DFT results

* HCOOH(ads) → CHOH(ads) + O(ads) on chd-precovered (1.9 nm⁻²) Ru(0001), 1.59 nm² cell, chd: 1,3-cyclohexadiene: harmonic transition-state theory on optB88-vdW//rev-vdW-DF2 (remark: the same calculation in rev-vdW-DF2 missed its lab check on clean surfaces' barriers; any barrier to entering the layer is left out) log10(reaction probability per collision from the gas) at 300 °C, site blocking by the layer ignored -3.2
* N2H4* dissociation into NH2NH* + H* on the Mo(321) surface at an acac coverage of 1.8 nm⁻², 1.67 nm² cell, acac: acetylacetonate: harmonic transition-state theory on r2SCAN+rVV10//rev-vdW-DF2 (remark: the same calculation in rev-vdW-DF2 missed its lab check on clean surfaces' barriers; the layer has a lower arrangement that the search missed; any barrier to entering the layer is left out) log10(reaction probability per collision from the gas) at 300 °C, site blocking by the layer ignored 0.0